Computed values

| Formula | Symmetry | Case | Theory | Remark | Work function [eV] |
|---|---|---|---|---|---|
| nickel diselenide | - | bromine substituting for selenium (Br(Se)) in a sheet, x_Br = 3.12% | GGA-PBEsol | - | 4.91 |
| Ga2 Ti5 Zn1 | I4/mmm | (1 0 0) facet, slab thickness = 7.9 Å | DFT-LDA | - | 3.68 |
| Re4 Si2 Y1 | P42/mnm | (0 0 1) facet, slab thickness = 10.3 Å | SG4 | - | 4.51 |
| Mg1 Ti1 Zr2 | P4/mmm | (1 1 0) facet, slab thickness = 8.5 Å | SOGGA | - | 3.69 |
| Ga1 In1 Ti4 | C2/m | (1 0 0) facet, slab thickness = 13.5 Å | HSE | - | 3.59 |
| Co2 Sc5 | C2/c | (0 0 1) facet, slab thickness = 6.3 Å | r²SCAN | - | 3.30 |
| Ca1 Ge2 Rh2 | P4/nmm | (1 0 0) facet, slab thickness = 8.4 Å | r²SCAN | - | 4.03 |
| Zr3NbS8 | R-3m | sheet, 1 layer | rev-vdW-DF2 | - | 5.74 |
| Cr1 Ga2 Sb2 | Ibam | (0 1 0) facet, slab thickness = 5.8 Å | r²SCAN | - | 4.59 |
| Mg2Zn3Ga4 | Fmmm | (110) surface, 6.6 Å film | BEEF-vdW | doubtful: the cells may differ in a second way, such as a distortion that only some of them made, so their differences needn't come from the stated change | 4.26 |
| Al1 Au1 Ni1 Zr1 | P-3m1 | (10-10) facet, slab thickness = 11.0 Å | GGA-PBEsol | - | 3.92 |
| Au1 Pd1 Sc1 Zn1 | F-43m | (1 1 0) facet, slab thickness = 13.5 Å | DFT-LDA | - | 4.37 |
| Ni5 Pd1 Pt4 | P4/mmm | (1 1 0) facet, slab thickness = 7.6 Å | r²SCAN | - | 5.10 |
| strontium digermanide | R-3m | (11-20) facet, slab thickness = 6.2 Å | GGA-PBEsol | - | 3.17 |
| SrIn5 | P6/mmm | (10-10) surface, 9.0 Å film | BLYP | - | 3.24 |
| La1 Pd4 Sn2 | P42/mnm | (0 0 1) facet, slab thickness = 4.2 Å | rev-vdW-DF2 | - | 4.01 |